DFT results

[r2SCAN+U] GaCr(BO₃)₂ (space group R3̄): phonon mean free path at 50% cumulative lattice thermal conductivity at 300 K (BTE, r2SCAN+U) = 69.0 nm, relative weight of four-phonon processes in the scattering of heat-conducting phonons at 300 K (r2SCAN+U Boltzmann transport) = 2.8 %
[r2SCAN+U] V₃Si₂O₈ (space group Pc): phonon mean free path at 50% cumulative lattice thermal conductivity at 300 K (BTE, r2SCAN+U) = 87.2 nm, relative weight of four-phonon processes in the scattering of heat-conducting phonons at 300 K (r2SCAN+U Boltzmann transport) = 1.5 %, relative increase in r²SCAN+U κph at T = 300 K with isotope scattering switched off = 0.1 %
[r2SCAN+U] Ba₂Cu₇(AsO₄)₆ (space group P1̄): phonon mean free path at 50% cumulative lattice thermal conductivity at 300 K (BTE, r2SCAN+U) = 27.8 nm, relative weight of four-phonon processes in the scattering of heat-conducting phonons at 300 K (r2SCAN+U Boltzmann transport) = 15.7 %
[r2SCAN+U] CaMo₂O₄ (space group Fd3̄m): phonon mean free path at 50% cumulative lattice thermal conductivity at 300 K (BTE, r2SCAN+U) = 61.2 nm, relative weight of four-phonon processes in the scattering of heat-conducting phonons at 300 K (r2SCAN+U Boltzmann transport) = 12.7 %
[r2SCAN+U] BaHo2NiO5 (space group Immm): phonon mean free path at 50% cumulative lattice thermal conductivity at 300 K (BTE, r2SCAN+U) = 10.8 nm, relative weight of four-phonon processes in the scattering of heat-conducting phonons at 300 K (r2SCAN+U Boltzmann transport) = 10.4 %
[r2SCAN+U] CoSn(PO₄)₂ (space group P2₁/m): phonon mean free path at 50% cumulative lattice thermal conductivity at 300 K (BTE, r2SCAN+U) = 48.5 nm, relative weight of four-phonon processes in the scattering of heat-conducting phonons at 300 K (r2SCAN+U Boltzmann transport) = 7.4 %, r2SCAN+U lattice thermal conductivity at 300 K for a grain size of 50 nm, normalized to the bulk value = 52.7 %
[r2SCAN+U] MnPd₃O₆ (space group Cmmm): phonon mean free path at 50% cumulative lattice thermal conductivity at 300 K (BTE, r2SCAN+U) = 104.1 nm, relative weight of four-phonon processes in the scattering of heat-conducting phonons at 300 K (r2SCAN+U Boltzmann transport) = 5.8 %
[r2SCAN+U] LiNbO3-type nickel titanium trioxide: phonon mean free path at 50% cumulative lattice thermal conductivity at 300 K (BTE, r2SCAN+U) = 42.6 nm, relative weight of four-phonon processes in the scattering of heat-conducting phonons at 300 K (r2SCAN+U Boltzmann transport) = 3.6 %